Computed values

Compound  Space group  Theory  Result
BiNi2Te3  P-3m1  r²SCAN+rVV10  spectral width of the indefinite-permittivity range 0.00 eV; average imaginary part of the interband relative permittivity (800–2500 nm) 43
BaMnS3  C2/c  r²SCAN  principal EFG component V_zz at the Ba site 8.55 ×10²¹ V/m²; η_Q(Ba) 0.05; magnitude of the Ba quadrupole coupling constant 48.8 MHz; highest nuclear quadrupole resonance frequency of barium 24.4 MHz; principal EFG component V_zz at the Mn site -1.35 ×10²¹ V/m²; η_Q(Mn) 0.68
ZrTi2Rh3  P4/mmm  r²SCAN  NN Ti–Rh separation 2.58 Å; NN Zr–Rh separation 2.97 Å
La3Cu2Zn3  Cmcm  r²SCAN  optical dielectric constant (real part, 633 nm) -8.4; imaginary part of the dielectric function at 633 nm 19